Computed values

DD-PBE0 on HSE06 geometries run on β-N4Si3, Al on the Si site neighboring the H interstitial, charge -1, spin 1/2, about Cs symmetry, nucleus: H with 3 N at 2.37 to 2.51 Å, 1 Al at 2.59 Å and 1 Si at 2.71 Å, part of the defect and with the most spin (remark: this charge is never the stable one) finished: isotropic hyperfine constant a of the ¹H nucleus = 1356 MHz, ¹H anisotropic hyperfine constant b (A∥ = a + 2b) = 1.19 MHz, ∫(ρ↑ − ρ↓) dV over the atom's Voronoi cell = 0.801 electrons
HSE06 run on quartz (O2Si) in P3_221, C on the O site neighboring the H interstitial, charge 0, spin 1/2, about C1 symmetry, nucleus: H with 1 C at 1.08 Å, part of the defect, 1.08 Å from the atom with the most spin finished: isotropic hyperfine constant a of the ¹H nucleus = -55.3 MHz, ¹H anisotropic hyperfine constant b (A∥ = a + 2b) = -17.9 MHz, ∫(ρ↑ − ρ↓) dV over the atom's Voronoi cell = 0.068 electrons, s-orbital spin population in the atom's PAW sphere = -0.013 electrons, spin-up minus spin-down p occupation in the atom's PAW sphere = 0.006 electrons
r2SCAN on HSE06 geometries run on diamond cubic Si in Fd-3m, C interstitial neighboring the H interstitial, charge 0, spin 1/2, about C1 symmetry, nucleus: H with 1 C at 1.10 Å, part of the defect, 2.33 Å from the atom with the most spin finished: isotropic hyperfine constant a of the ¹H nucleus = -0.91 MHz, ¹H anisotropic hyperfine constant b (A∥ = a + 2b) = 1.34 MHz, ∫(ρ↑ − ρ↓) dV over the atom's Voronoi cell = 0.002 electrons
r2SCAN on HSE06 geometries run on alpha-Al2O3, Mg on the Al site neighboring the H interstitial, charge -1, spin 1/2, about C3 symmetry, nucleus: H with 1 Mg at 1.90 Å, 1 Al at 1.91 Å and 6 O at 2.03 to 2.10 Å, part of the defect and with the most spin (remark: this charge is never the stable one) finished: isotropic hyperfine constant a of the ¹H nucleus = 1454 MHz, ¹H anisotropic hyperfine constant b (A∥ = a + 2b) = 7.96 MHz, ∫(ρ↑ − ρ↓) dV over the atom's Voronoi cell = 0.668 electrons
DD-PBE0 on HSE06 geometries run on rutile O2Sn in P4_2/mnm, vacancy on the Sn sublattice neighboring the H interstitial, charge -2, spin 1/2, about C1 symmetry, nucleus: H with 1 O at 0.98 Å, part of the defect, 3.44 Å from the atom with the most spin finished: isotropic hyperfine constant a of the ¹H nucleus = 0.01 MHz, ¹H anisotropic hyperfine constant b (A∥ = a + 2b) = 1.85 MHz, ∫(ρ↑ − ρ↓) dV over the atom's Voronoi cell = 0.000 electrons
DD-PBE0 on HSE06 geometries run on monoclinic HfO2 in P2_1/c, Al on the Hf site neighboring the H interstitial, charge +1, spin 1/2, about C1 symmetry, nucleus: H with 1 O at 0.97 Å, part of the defect, 3.09 Å from the atom with the most spin (remark: a lower, rearranged state exists) finished: isotropic hyperfine constant a of the ¹H nucleus = -0.57 MHz, ¹H anisotropic hyperfine constant b (A∥ = a + 2b) = 2.09 MHz, ∫(ρ↑ − ρ↓) dV over the atom's Voronoi cell = 0.000 electrons
DD-PBE0 on HSE06 geometries run on zinc-blende GaAs in F-43m, vacancy of As next to interstitial H, charge -1, spin 1/2, about C1 symmetry, nucleus: H with 1 Ga at 1.58 Å, part of the defect, 2.56 Å from the atom with the most spin (remark: this charge is never the stable one) finished: isotropic hyperfine constant a of the ¹H nucleus = 3.66 MHz, ¹H anisotropic hyperfine constant b (A∥ = a + 2b) = 4.75 MHz, ∫(ρ↑ − ρ↓) dV over the atom's Voronoi cell = 0.064 electrons
r2SCAN on HSE06 geometries run on HfSiO4 in I41/amd, N on O's site next to interstitial H, charge -1, spin 1/2, about C1 symmetry, nucleus: H with 1 N at 1.03 Å and 1 Hf at 2.39 Å, part of the defect, 2.98 Å from the atom with the most spin (remark: this charge is never the stable one) finished: isotropic hyperfine constant a of the ¹H nucleus = 4.39 MHz, ¹H anisotropic hyperfine constant b (A∥ = a + 2b) = 2.65 MHz, ∫(ρ↑ − ρ↓) dV over the atom's Voronoi cell = 0.011 electrons
r2SCAN on HSE06 geometries run on hexagonal BN, vacancy on the N sublattice neighboring the H interstitial, at the measured lattice, charge -1, spin 1/2, about Cs symmetry, nucleus: H with 1 B at 1.17 Å, part of the defect, 2.28 Å from the atom with the most spin finished: isotropic hyperfine constant a of the ¹H nucleus = 3.34 MHz, ¹H anisotropic hyperfine constant b (A∥ = a + 2b) = 3.84 MHz, ∫(ρ↑ − ρ↓) dV over the atom's Voronoi cell = 0.037 electrons
HSE06 run on indium gallium zinc oxide (InGaZnO4) in P2/m, vacancy on the In sublattice neighboring the H interstitial, Ga and Zn ordered in rows, charge -1, spin 1/2, on the In site with 6 O at a mean 2.19 Å, about Cs symmetry, nucleus: H with 1 O at 0.97 Å, part of the defect, 3.57 Å from the atom with the most spin finished: isotropic hyperfine constant a of the ¹H nucleus = 0.01 MHz, ¹H anisotropic hyperfine constant b (A∥ = a + 2b) = 1.74 MHz, ∫(ρ↑ − ρ↓) dV over the atom's Voronoi cell = 0.000 electrons
r2SCAN on HSE06 geometries run on 3C-CSi, vacancy on the C sublattice neighboring the H interstitial, 3C polytype, charge 0, spin 1/2, about C2v symmetry, nucleus: H with 2 Si at 1.63 to 1.66 Å, part of the defect, 1.63 Å from the atom with the most spin finished: isotropic hyperfine constant a of the ¹H nucleus = -75.2 MHz, ¹H anisotropic hyperfine constant b (A∥ = a + 2b) = 23.2 MHz, ∫(ρ↑ − ρ↓) dV over the atom's Voronoi cell = 0.151 electrons
HSE06 run on sinoite (N2OSi2), N-on-O antisite defect neighboring the H interstitial, charge +1, spin 1/2, about Cs symmetry, nucleus: H with 1 N at 1.03 Å, part of the defect, 1.03 Å from the atom with the most spin finished: isotropic hyperfine constant a of the ¹H nucleus = -41.9 MHz, ¹H anisotropic hyperfine constant b (A∥ = a + 2b) = 21.7 MHz, ∫(ρ↑ − ρ↓) dV over the atom's Voronoi cell = 0.027 electrons, s-orbital spin population in the atom's PAW sphere = -0.010 electrons, spin-up minus spin-down p occupation in the atom's PAW sphere = 0.005 electrons